Computed values

Nb₅Si₄ in P4₁2₁2, tetragonal by r2SCAN → nearest neighbours (Si–Si) 2.44 Å, nearest neighbours (Nb–Si) 2.49 Å
La2IrCu3 in Fmmm by r2SCAN → nearest neighbours (Cu–Cu) 2.41 Å, nearest neighbours (Ir–Cu) 2.51 Å, nearest neighbours (La–Ir) 2.99 Å, nearest neighbours (La–Cu) 3.13 Å
BaAu4Zn6 in P-6m2 by r2SCAN → nearest neighbours (Au–Zn) 2.63 Å, nearest neighbours (Ba–Au) 3.37 Å
alpha-bismuth(I) iodide by r2SCAN+rVV10 → nearest neighbours (Bi–Bi) 3.03 Å, nearest neighbours (Bi–I) 3.10 Å